Calculations on BaCuS2 in P4/nmm with DFT (r2SCAN) yield a plasma frequency of 3.35 eV, a rms Fermi velocity of 4.85 ×10⁵ m/s, a resistivity times mean free path of 23.5 ×10⁻¹⁶ Ω m², a lowest plasma frequency of 1.40 eV, a highest plasma frequency of 3.98 eV and a resistivity times mean free path along best axis of 17.7 ×10⁻¹⁶ Ω m².